DFT results

Al8 Y3 Zn3 (space group Immm) by r2SCAN → average volume of yttrium atoms by Bader partitioning 16.6 Å3, average volume of zinc atoms by Bader partitioning 20.4 Å3, average volume of aluminum atoms by Bader partitioning 18.9 Å3
Ir1 Zr1 (space group Cmcm) by r2SCAN → average volume of zirconium atoms by Bader partitioning 12.9 Å3, average volume of iridium atoms by Bader partitioning 23.4 Å3